First-principles data

Al$_7$Cu$_2$Ag$_5$ [P$\bar{6}$m2] / DFT (PBEsol) / K$_0$: 110 GPa